First-principles data

crystal & symmetry & case & theory & remark & result \\
\hline
amorphous In-Ga-Zn-O (In:Ga:Zn = 1:4:1) & - & nearest metal to an H on metal at an O vacancy holding one H (charge +1) & HSE06 ΔSCF on r2SCAN geometries & not checked against measurements; a learned potential made the glass; without the cell's charged background, about 0.2 eV higher per unit of positive charge & Ga 2p core-level shift (CLS) averaged over 5 Ga sites and referenced to the mean Ga binding energy in the defect-free film 0.06 eV; lowest Ga 2p binding energy shift among 5 Ga sites with respect to the Ga average in the defect-free film -0.34 eV; Ga 2p BE shift vs. the defect-free film's Ga mean (highest of 5 sites occupied by Ga) 0.72 eV \\
Mg-Zr co-doped wurtzite AlN with 16.7% Mg and 16.7% Zr on the cation sites & - & (0001)-oriented film at -3% biaxial strain, single Al₃₂Mg₈Zr₈N₄₈ special quasirandom structure & LDA & the same calculation in r2SCAN+rVV10 missed its lab check & εxx^∞ (x ⊥ c) 5.35; ion-clamped dielectric constant parallel to c 5.58 \\
3C-SiC & F-43m & interstitial Cu, charge +1, no free-carrier scattering, 1e20 defects/cm³ & PBEsol (partly with r2SCAN force constants) + T-matrix and Boltzmann transport & the same calculation in r2SCAN missed its lab check on dopants that give free carriers; the defect's scattering is probably a little low; may not be converged in the phonon mesh & drop in κ_lat at T = 300 K 58 %; defect contribution to the thermal resistivity at 300 K 2.8 m K/kW \\
gaseous Ge(vinyl)4 & - & name: tetravinylgermane & ωB97M-V//ωB97X-D3(BJ) & - & C 2p contribution to the hole orbital after ionisation without geometry relaxation 83 %; H 1s contribution to the hole orbital after ionisation without geometry relaxation 7 %; Ge 4p contribution to the hole orbital after ionisation without geometry relaxation 6 %; root-mean-square (RMS) radius of the orbital from which the electron is removed in vertical ionization 2.5 Å \\
dissociation of surface-bound cyclo[CH₂CH₂CH₂CH₂CH] into cyclo[CH₂CH₂CH₂CHCH]* and H* on TaSi₂(101̄2) terminated by Si & - & - & r2SCAN+rVV10//rev-vdW-DF2 & not checked against measurements & ΔE of reaction with adsorbates at infinite separation 0.18 eV \\
the (211) twin boundary in rutile SnO2 & - & - & PBEsol & from thin grains and few k-points, so it can be tenths of an eV off & highest occupied eigenvalue relative to the bulk VBM 0.49 eV; lowest unoccupied level minus the bulk CBM -0.08 eV \\
bare buckled-dimer Si(100)-p(2×2) surface & - & band of the symmetric C-H stretch of CH3 bonded to Si (3 modes per cell) at the reacting site after the step SiMe3Cl → SiMe3* + Cl*, cell area 1.2 nm² & rev-vdW-DF2 & the product may have lower forms & mean bond distance of the stretching bonds 1.104 Å \\
free-standing rutile (P42/mnm) TiO₂(001) slab with 10 cation layers & - & +2% equibiaxial strain, adsorbate-free & LDA on r2SCAN+rVV10 geometries & not checked against measurements & surface energy per unit area (mean of both faces, relative to the equally strained crystal) 1.6 J m-2; magnitude of the vacuum-level step across the film 0.03 eV \\
wurtzite Ga₀.₇₅Sc₀.₂₅N with 8.33% Gd on the cation sublattice & - & zero stress, one Ga₃₂Sc₁₂Gd₄N₄₈ special quasirandom structure (SQS), single-domain & r2SCAN+rVV10 & this method missed its lab check & d33 13.9 pm/V; d31 -5.4 pm/V; d15 -4.1 pm/V; d33,f (clamped film, along c) 8.22 pm/V \\
amorphous In-Ga-Zn-O (In:Ga:Zn = 3:1:1) & - & mean spectrum of 32 random O atoms, defects: none, broadening: 1 eV, energy calibration: ZnO peak (expt.) & LAK with a full core hole on r2SCAN geometries & such values missed their lab check; a learned potential made the glass & onset energy of the oxygen K-edge NEXAFS spectrum at the 0.25 Mb level 531.68 eV; spectral centroid Ec of the oxygen K-edge absorption in the range 528 to 548 eV 538.37 eV; O K-edge XAS peak position (1st of 2 peaks) 533.7 eV; hν at the 2nd of 2 O K-edge absorption maxima 537.5 eV \\
one ruthenium atom on an unsupported 1H-phase NbS₂ monolayer with one sulfur vacancy on the upper side & - & - & RPBE on rev-vdW-DF2 geometries & not checked against measurements & out-of-plane migration barrier through the layer, starting at the deepest site 1.86 eV \\
aq. Br₂ oxidation of Ga(OH)₂(H₂O)-PH₂ (Ga-P bond, GaP cluster model) & - & 3 extra explicit H2O, [etchant] = 1 M, multistep oxidation pathway & ωB97M-V/C-PCM//B3LYP-D4 & this method missed its lab check; no saddle was found, so a constrained structure stands in for it; includes the metal's uptake of water; the metal may hold too few waters & ΔG(separated reactants → transition state 2) for forming the P–Br bond at 25 °C -146.2 kJ/mol \\
amorphous In-Ga-Zn-O (In:Ga:Zn = 5:1:6) & - & Zn atom (bonded to 4 O; 2.33 Å from the defect) at interstitial H (charge -1; as a hydroxyl; nearest metals Zn at 2.3 Å, In at 2.6 Å, In at 2.8 Å, Zn at 2.9 Å and In at 2.9 Å) & r²SCAN & such values missed their lab check; a learned potential made the glass; it may ionize in a larger cell; metals trap two of the electrons, and in HSE06 such forms are almost never as stable as charge +1 & C_Q (e²qQ/h) of ⁶⁷Zn -16.6 MHz; EFG tensor asymmetry 0.70 \\
Cl on O's site in amorphous In-Ga oxide (In:Ga = 2:1) & - & at an O site originally bonded to Ga at 1.87 Å, Ga at 1.89 Å, In at 2.41 Å, In at 2.47 Å, Fermi level at the conduction band minimum, against ½Cl2 and ½O2 & HSE06 & a learned potential made the glass; not checked against measurements; one site in one model & formation energy in charge state +1 2.27 eV; formation energy in charge state -1 3.67 eV \\
free pair of neutral technetium and bismuth atoms & - & head-on impact, CM-frame energies, lowest electronic state obtained & scalar-relativistic MP2 & not checked against measurements & classical turning point at 300 eV 1.005 Å; classical turning point at 1000 eV 0.752 Å; classical turning point at 3000 eV 0.551 Å \\
fluorinated β-Ga2O3(010), with 11.6 F per nm² & - & reaction Ga* + F* + CH3OH(g) → Ga(OCH3)* + HF(g) at a top Ga atom (originally bonded to 3 F and 2 O), 1.37 nm² cell & HSE06-D3(BJ)//r2SCAN+rVV10 & not checked against measurements; the surface is metastable, as it has a lower form & ΔE_uptake of the ligand -0.22 eV \\
the reaction CH2NH2* → CH2NH* + H* on Si-terminated IrSi(011) (axes b < a < c) & - & - & r2SCAN+rVV10//rev-vdW-DF2 & the same calculation in rev-vdW-DF2 missed its lab check & Ea from the adsorbed reactant 1.01 eV \\
β-silicon nitride & No. 176 & arsenic replacing nitrogen, N site surrounded by 3 Si atoms averaging 1.74 Å away, m_tot(q = +1) = 1 μB, m_tot(q = 0) = 0 μB, q = +1 not in its ground-state configuration & r2SCAN + one-dimensional multiphonon theory with HSE06 coupling & one charge is never the lowest (negative U); from an extrapolated curve; such values missed their lab check badly, and real capture can be far faster & hole trapping cross-section at 300 K, direct multiphonon mechanism, trap charge 0 before capture 1.5e-17 cm² \\
pseudomorphic Ti on Fe(100) & - & - & RPBE & the same calculation in r2SCAN+rVV10 missed its lab check on wetting & layer 1 addition energy per atom, relative to the equilibrium bulk metal (negative: wets) -0.44 eV; ΔEf (ML 2) per atom vs. unstrained bulk metal 0.05 eV; ΔEf (ML 3) per atom vs. unstrained bulk metal 0.09 eV; change in surface free energy from the first ML at 0 K, with the metal chemical potential set to the bulk metal -0.87 J m-2; energy released per atom on forming the first monolayer from free gas-phase atoms (positive if exothermic) 5.26 eV; energy change per atom on swapping the first monolayer with the substrate's outermost layer 0.14 eV \\
α-germanium selenide & - & indium replacing germanium & DD-RSH-CAM & a charge may not be stable; this method missed its lab check & highest stable charge q 1 e; lowest stable charge state q -1 e \\
Hf(NH)Br₂(a) → HfBr₂(a) + NH(a), HfN(100), Hf/N termination & - & - & optB88-vdW//rev-vdW-DF2 & the same calculation in rev-vdW-DF2 missed its lab check; the program warned about an electronic state & Ea from the adsorbed reactant 2.02 eV \\
zinc-blende aluminum arsenide & - & cobalt replacing aluminum, total spin moment of 2 μB in the 0 charge state and 3 μB in the -1 charge state & DD-r2SCAN & the carrier changes its orbital on the way; such barriers missed their lab check, and real ones can be far lower & Marcus barrier for valence-band hole capture by the -1 charge state 0.11 eV \\
wurtzite gallium nitride & - & lanthanum replacing gallium, neutral, defect concentration 1 × 10²⁰ cm⁻³ & r2SCAN + T-matrix and Boltzmann transport & this method missed its lab check & mode-averaged phonon-defect scattering rate at ν = 1 THz 0.41 ns⁻¹; mode-averaged phonon-defect scattering rate at ν = 1.5 THz 3.4 ns⁻¹; mode-averaged phonon-defect scattering rate at ν = 2 THz 32 ns⁻¹; mode-averaged phonon-defect scattering rate at ν = 3 THz 160 ns⁻¹; mode-averaged phonon-defect scattering rate at ν = 4 THz 60 ns⁻¹; mode-averaged phonon-defect scattering rate at ν = 6 THz 48 ns⁻¹ \\
Ru(CH₂C(CH)CH₂)(CO)₃* on Ru(101̄5) & - & - & r2SCAN+rVV10//rev-vdW-DF2 & the same calculation in rev-vdW-DF2 missed its lab check; some starts fell apart, so it may be short-lived & energy of formation from Ru(s), CH₄(g), H₂O(g) and H₂(g) 6.18 eV \\